Simulation summary

At the RPBE//r2SCAN+rVV10 level, the reaction O-H* + WF6 → O-WF5* + HF (first ligand exchange) on hydroxylated Al2O3(0001) of the α phase, with 5.1 terminal and 5.1 bridging OH groups per nm² (1.37 nm² supercell) (remark: not checked against measurements) shows a ΔE_ads of the pre-reaction complex (negative when bound) of 0.23 eV, an energy of the separated products relative to the separated reactants of 0.14 eV, a reaction energy from isolated reactants to adsorbed products (before desorption) of -0.34 eV and an E_des of the gas-phase product of 0.48 eV.